DFT results

Formula & Symmetry & Case & Theory & Remark & Result \\
\hline
LaHCl₂ & R3m & 2D sheet, 2 layers & optB88-vdW & - & electron affinity 3.62 eV \\
BaZnGa & P6₃/mmc & - & HSE & - & computed band gap 0.00 eV \\
TiP2O6F2 & P-3m1 & sheet, 3 layers & rVV10 & - & valence band maximum below the vacuum level 7.97 eV \\
VPdAu & I4mm & (110) slab, 5.8 Å film & HSEsol & - & E_vac − EF 4.78 eV \\
CuZnGaSe₃ & Cm & (010) slab, 5.9 Å film & HISS & - & electron affinity 3.89 eV \\
Ta₂MoCo₉ & P3̄m1 & (0001) slab, 6.2 Å film & GGA-PBEsol & - & E_vac − EF 4.98 eV \\
In2PSb & Ima2 & - & r²SCAN & - & formation enthalpy -0.25 eV per atom \\
SrMgGe3 & Cmcm & (001) surface, 4.0 Å film & HSEsol & doubtful & electronic DOS in a window of about ±0.2 eV centered on the Fermi energy 0.310 states/eV per atom \\
Pt₄Ni₃Ga & C2/m & neutral Ga vacancy, 32-atom cell & SOGGA & - & electronic DOS in a window of about ±0.4 eV centered on the Fermi energy 1.273 states/eV per atom; degree of spin polarisation around EF -31.43 %; total spin moment ms of the cell 10.83 μB; highest spin magnetic moment among all atomic sites 0.714 μB \\
Li₃YAs₂ & P3̄m1 & (101̄0) slab, 10.9 Å film & HSEsol & - & computed band gap 0.69 eV \\
Mg4Ir2GeSi & P-6m2 & (11-20) surface, 10.5 Å film & r²SCAN & - & electronic DOS in a window of about ±0.2 eV centered on the Fermi energy 0.423 states/eV per atom \\
Hf₆IrSb₂ & P31m & Bi-for-Sb substitution, 1 in 6 & SevenNet-0 (machine-learned potential) & - & substitutional energy 0.87 eV \\
Sr2PdNi3Ge4 & C222 & Ga substituting for Ge (site 1 of 3), 1 in 12 & rev-vdW-DF2 & - & electronic DOS in a window of about ±0.4 eV centered on the Fermi energy 0.596 states/eV per atom \\
Y₃Rh₂NiIn₃ & P31m & Lu-for-Y substitution, 1 in 9 & r²SCAN & - & a 7.503 Å; cell parameter along the c axis 3.792 Å; avg. dopant–NN distance (11 neighbors) 3.103 Å; volume change per atom -0.511 % \\
TiSe & - & thin (112̄0)-oriented layer, about 8 Å thick & HSE & - & computed band gap 0.00 eV \\
Cd3STe2 & P1 & Cl substituting for Te (site 2 of 4), 1 in 8 & HSE & doubtful: it includes the strain energy of another functional's geometry & substitutional energy 0.36 eV \\